gas-phase reaction Rh(acac)3 + HF → RhF(acac)2 + Hacac, acac: acetylacetonato
functional: ωB97M-V//PBE0-D3(BJ)
remark: not checked against measurements; the saddle lies below the separated products; the barrier from the reactants' complex may be much higher
single-step enthalpy barrier at 298 K from separated reactants: 93.0 kJ/mol
ΔG^‡ at 298 K, 1 bar for one step, referenced to isolated reactants: 131 kJ/mol
ΔG^‡ at 500 K, 1 bar for one step, referenced to isolated reactants: 158 kJ/mol
ΔG^‡ at 700 K, 1 bar for one step, referenced to isolated reactants: 185 kJ/mol

vapor-phase conversion of TiBr4 and SiCl4 into TiBr3Cl and SiBrCl3 by exchange of ligands
functional: PW6B95-D3(BJ)//ωB97X-D3(BJ)
remark: not checked against measurements
enthalpy of activation at 298 K (singlet pathway, from separated reactants): 113.1 kJ/mol

gas-phase reaction Ta(OEt)5 → Ta(OH)(OEt)4 + C2H4
functional: ωB97M(2)//PBE0-D3(BJ)
remark: not checked against measurements
one-step activation enthalpy at 298 K: 255.2 kJ/mol

the gas-phase addition MoO2I2 + HI → MoO(OH)I3
functional: PW6B95-D3(BJ)//ωB97X-D3(BJ)
remark: not checked against measurements; part of the path wasn't followed, so the barrier may be higher
enthalpy of activation at 298 K (singlet pathway, from separated reactants): 48.2 kJ/mol